Simulation summary

Within r²SCAN+rVV10, the antipolar Pbca phase of Hf₀.₅Zr₀.₅O₂ with Sr substituted on 6.25% of the cation sites and 3.12% of the O sites vacant for charge compensation (+2% biaxial strain relative to the polar phase's (001) plane, lowest-energy orientation for this phase, one Hf₁₅Zr₁₅Sr₂O₆₂ SQS cell) (remark: not checked against measurements) is found to have a film energy relative to the polar orthorhombic phase (Pca2_1) film of -38.6 meV per formula unit.

Within r²SCAN, monoclinic (P21/c) HfO2 with Gd on 6.25% of the cation sites and compensating vacancies on 1.56% of the O sites (clamped to the polar phase's (001) plane at -2% biaxial strain, in its own lowest orientation, one quasi-random Hf30Gd2O63 cell) (remark: not checked against measurements) is found to have a film energy relative to the polar orthorhombic phase (Pca2_1) film of -29.8 meV per formula unit.

Within r²SCAN+rVV10, the antipolar Pbca phase of Hf₀.₅Zr₀.₅O₂ with Gd substituted on 12.5% of the cation sites and 3.12% of the O sites vacant for charge compensation (+2% biaxial strain relative to the polar phase's (111) plane, lowest-energy orientation for this phase, one Hf₁₄Zr₁₄Gd₄O₆₂ SQS cell) (remark: not checked against measurements; the polar phase is strongly distorted) is found to have a film energy relative to the polar orthorhombic phase (Pca2_1) film of -8.6 meV per formula unit.

scandium-doped HfO₂, monoclinic P21/c polymorph, 6.25% cation-site substitution, 1.56% of O sites vacant as compensation (+3% biaxial strain relative to the polar phase's (001) plane, lowest-energy orientation for this phase, one Hf₃₀Sc₂O₆₃ SQS cell) was studied in GGA-PBEsol (remark: not checked against measurements), where its film energy relative to the polar orthorhombic phase (Pca2_1) film equals -124.7 meV per formula unit.